crystal & space group & system & functional & V/N [Å³/atom] \\
\hline
NaZr2N3O12 & #167 & non-spin-polarized & HSE06 & 12 \\